Calculated properties

ZrRuC in #189 by MS0 => density of electronic states g(E) within roughly 0.2 eV on either side of the Fermi level 0.516 states/eV per atom
NbRu4Mo in P-6m2, on the lattice of NbW4Mo by rMS-RPBEl (remark: doubtful: the average over energy may be far from the value at the Fermi level itself, and can even change the other way) => density of electronic states g(E) within roughly 0.2 eV on either side of the Fermi level 0.542 states/eV per atom
WVSiN in #25 by optB88-vdW => density of electronic states g(E) within roughly 0.2 eV on either side of the Fermi level 0.569 states/eV per atom, mean magnitude of the group velocity on the Fermi surface 2.656 10⁵ m/s
ZnNi₄AlP in #123 by r²SCAN+rVV10 => density of electronic states g(E) within roughly 0.2 eV on either side of the Fermi level 0.630 states/eV per atom
Os3As2 in P-3m1 by DFT (PBEsol) => density of electronic states g(E) within roughly 0.2 eV on either side of the Fermi level 0.708 states/eV per atom, Voigt–Reuss–Hill shear modulus 74.78 GPa, VRH-averaged elastic modulus E 203.7 GPa, c11 375.8 GPa, c12 224.8 GPa, c13 191.4 GPa
AlNb₄ in #12 by SG4 => density of electronic states g(E) within roughly 0.2 eV on either side of the Fermi level 1.024 states/eV per atom
Au2Ag2SnSb in R3m by HSE06 hybrid DFT => density of electronic states g(E) within roughly 0.2 eV on either side of the Fermi level 0.333 states/eV per atom
Sc₂MgZn in #123, using the Sc₂AgZn cell parameters by AM05 => density of electronic states g(E) within roughly 0.2 eV on either side of the Fermi level 1.089 states/eV per atom, mean magnitude of the group velocity on the Fermi surface 2.139 10⁵ m/s
Fe₂Co₃Sn in #164 by r2SCAN meta-GGA => density of electronic states g(E) within roughly 0.2 eV on either side of the Fermi level 0.184 states/eV per atom, spin polarisation near the Fermi level 60.72 %, largest single-site spin moment (m_max) 3.189 Bohr magnetons
TaMo₆ in #166, (0001)-plane biaxial strain: -1% by r2SCAN meta-GGA => density of electronic states g(E) within roughly 0.2 eV on either side of the Fermi level 0.464 states/eV per atom, strain energy 4.084 meV atom⁻¹, ⟨σ_∥⟩ (tension positive) -4.091 GPa
Hf₂InC MAX phase in #194 by MS0 => density of electronic states g(E) within roughly 0.2 eV on either side of the Fermi level 0.230 states/eV per atom
ScZrIn₆ in #123 by r2SCAN meta-GGA => density of electronic states g(E) within roughly 0.2 eV on either side of the Fermi level 0.374 states/eV per atom
TaNb3Au2 in Amm2, on the lattice of TaMo3Au2 by HISS => density of electronic states g(E) within roughly 0.2 eV on either side of the Fermi level 0.382 states/eV per atom
CaScSe₂ in #123 by revTPSS => density of electronic states g(E) within roughly 0.2 eV on either side of the Fermi level 0.413 states/eV per atom, mean magnitude of the group velocity on the Fermi surface 5.687 10⁵ m/s
Ni₃Zn₃Ga in #166 by rev-vdW-DF2 (remark: doubtful) => density of electronic states g(E) within roughly 0.2 eV on either side of the Fermi level 0.357 states/eV per atom
HfPdAgCd in F-43m by DFT (PBEsol) => density of electronic states g(E) within roughly 0.2 eV on either side of the Fermi level 0.614 states/eV per atom, mean magnitude of the group velocity on the Fermi surface 4.752 10⁵ m/s, Voigt–Reuss–Hill shear modulus 35.36 GPa, VRH-averaged elastic modulus E 97.96 GPa, c11 158.1 GPa, c12 133.9 GPa
TiPtS₂Se₂ in #164, 3 GPa by DFT-LDA => density of electronic states g(E) within roughly 0.2 eV on either side of the Fermi level 0.252 states/eV per atom
Ba2InO4 in I4/mmm by r²SCAN+SOC => density of electronic states g(E) within roughly 0.2 eV on either side of the Fermi level 1.005 states/eV per atom
TaPtZn₂ in #99 by HSE06 hybrid DFT => density of electronic states g(E) within roughly 0.2 eV on either side of the Fermi level 0.232 states/eV per atom, mean magnitude of the group velocity on the Fermi surface 7.255 10⁵ m/s
Ca₂Cu₂AsSb in #187, (101̄0)-plane biaxial strain: -2.4% by r²SCAN+SOC => density of electronic states g(E) within roughly 0.2 eV on either side of the Fermi level 0.117 states/eV per atom, strain energy 10.23 meV atom⁻¹, ⟨σ_∥⟩ (tension positive) -3.280 GPa
ZnTi in P-6m2 by r2SCAN meta-GGA => density of electronic states g(E) within roughly 0.2 eV on either side of the Fermi level 0.817 states/eV per atom, unscreened plasma energy averaged over polarisation directions 3.784 eV, in-plane Drude plasma frequency 4.541 eV, free-carrier plasma energy in the c direction 1.310 eV, direction-averaged resistivity scaling figure of merit (ρ_0λ) 13.92 10⁻¹⁶ Ω m², basal-plane ρλ 10.14 10⁻¹⁶ Ω m²
WMo2 in Fmmm, on the lattice of NbMo2 by DFT (PBEsol) => density of electronic states g(E) within roughly 0.2 eV on either side of the Fermi level 0.597 states/eV per atom, mean magnitude of the group velocity on the Fermi surface 7.051 10⁵ m/s
CsCl-type IrAl, (110)-plane biaxial strain: +0.75% by r²SCAN+rVV10 => density of electronic states g(E) within roughly 0.2 eV on either side of the Fermi level 0.239 states/eV per atom, mean magnitude of the group velocity on the Fermi surface 3.842 10⁵ m/s, strain energy 2.122 meV atom⁻¹, ⟨σ_∥⟩ (tension positive) 3.350 GPa
Ni₃GaSi₂ in #191 by HSE06 hybrid DFT => density of electronic states g(E) within roughly 0.2 eV on either side of the Fermi level 0.204 states/eV per atom